GGA-PBEsol run on tetragonal AgPd₂Zr in P4/mmm, same cell size and shape as MgZrPd₂ finished: in-plane ρλ product = 11.80 10⁻¹⁶ Ω m², ρ0 × λ (∥ c) = 8.890 10⁻¹⁶ Ω m²
r2SCAN+rVV10 run on PdAu2Sn4 in R-3m finished: calculated electronic band gap = 0.00 eV
DFT-LDA run on IrPdSi2 in Pmn21 finished: mean density of states in a window of roughly ±0.2 eV centred on EF = 0.182 states/eV per atom
MACE-MPA-0 (machine-learned potential) run on rhombohedral CdMg₂O₄Zn in R3m finished: elastic constant C44 = 59.53 GPa, isotropic Poisson ratio (VRH) = 0.301, polycrystalline longitudinal elastic wave velocity vl = 6.550 km s⁻¹, isotropic aggregate VS = 3.493 km s⁻¹, Debye temperature ΘD from the average sound velocity = 526.6 K
r2SCAN+SOC run on trigonal C₄MoNb₂W in P3m1 finished: cell volume per atom = 10.9 Å3/atom
PET-OMat-S (machine-learned potential) run on trigonal N₆Ti₂VZr₃ in P-3m1 finished: cell volume per atom = 10.8 Å3/atom
PBEsol+U run on orthorhombic Cu₂MnSe₂SiTe₂ in Fmm2 finished: directionally averaged hole effective mass (harmonic mean) = 0.236 mₑ, largest atomic spin magnetic moment = 4.540 μ_B
GGA-PBEsol run on monoclinic Al₃GaN₄ in Cm (remark: without LO-TO splitting) finished: highest Γ-point phonon frequency = 711 cm^-1
PET-OMAD-S (machine-learned potential) run on tetragonal PdPtSn₄ in P4/mmm finished: G_VRH = 12.88 GPa, isotropic Young's modulus in the Voigt–Reuss–Hill (VRH) scheme = 36.92 GPa, elastic constant C11 = 109.5 GPa, elastic constant C12 = 90.79 GPa, elastic constant C13 = 76.68 GPa, elastic constant C33 = 117.9 GPa
SevenNet-l3i5 (machine-learned potential) run on trigonal C₅Si₃Ta₂ in P3m1, -0.75% uniaxial deformation along [0001] (remark: without LO-TO splitting) finished: highest Γ-point phonon frequency = 852 cm^-1
r²SCAN run on cubic AlGa₃Ge₄Pt₄ in P-43m, +1% uniaxial deformation along [001] finished: mean density of states in a window of roughly ±0.4 eV centred on EF = 0.292 states/eV per atom, energy relative to the unstrained structure = 0.260 meV per atom, uniaxial normal stress (compression negative) = 0.496 GPa
DD-RSH-CAM run on TlSbF6 in R-3 finished: calculated electronic band gap = 7.82 eV
LAK run on MnSe in I-4m2 finished: largest atomic spin magnetic moment = 4.387 μ_B
r2SCAN+rVV10 run on YRe2Ga2C in P4/mmm, on the lattice of YMn2Ga2C finished: mean density of states in a window of roughly ±0.2 eV centred on EF = 0.416 states/eV per atom
HSE run on tetragonal AgAl₂Hf₂Ni₃ in P-4m2 finished: calculated electronic band gap = 0.00 eV
PET-OMat-S+D3(BJ) (machine-learned potential) run on hexagonal CrP₂ (chromium diphosphide) in P-6m2 (remark: without LO-TO splitting) finished: highest Γ-point phonon frequency = 549 cm^-1
PET-OMat-S (machine-learned potential) run on monoclinic AgCuSe₃Si in P2₁ finished: cell volume per atom = 23.3 Å3/atom
SCAN run on tetragonal MgSc₂Zr in P4/mmm finished: mean density of states in a window of roughly ±0.2 eV centred on EF = 1.047 states/eV per atom, average electron speed at the Fermi level = 2.404 10⁵ m/s
r2SCAN+D3(BJ) run on As2SSe2 in R-3m finished: formation energy per atom = -0.13 eV/atom
r²SCAN run on trigonal CrGa₂S₄ in P-3m1 finished: mean density of states in a window of roughly ±0.2 eV centred on EF = 0.507 states/eV per atom, near-EF spin polarization = 78.12 %, largest atomic spin magnetic moment = 3.640 μ_B
SevenNet-l3i5 (machine-learned potential) run on trigonal Au₂Cu₂Mo in P-3m1 finished: G_VRH = 24.47 GPa, isotropic Young's modulus in the Voigt–Reuss–Hill (VRH) scheme = 70.06 GPa, elastic constant C11 = 274.5 GPa, elastic constant C12 = 179.3 GPa, elastic constant C13 = 112.7 GPa, elastic constant C33 = 211.3 GPa
GGA-PBEsol run on zinc-blende aluminum phosphide in F-43m, under uniaxial strain of +2% in the [110] direction, other dimensions fixed finished: calculated electronic band gap = 1.37 eV [observed: unstrained AlP (zincblende, F-43m): band gap = 2.45 eV (298 K, indirect)]
r2SCAN+SOC run on orthorhombic PtTa in Cmcm, +1.5% isotropic strain within the (010) plane finished: mean density of states in a window of roughly ±0.2 eV centred on EF = 0.736 states/eV per atom, average electron speed at the Fermi level = 3.244 10⁵ m/s, energy relative to the unstrained structure = 8.701 meV per atom, avg. in-plane stress (+ = tension) = 5.670 GPa
r²SCAN run on PdAg2 in P-3m1, on the lattice of PdZn2 finished: ⟨dNN⟩ = 2.641 Å, mean bond length between the Ag site and its 12 nearest neighbours = 2.741 Å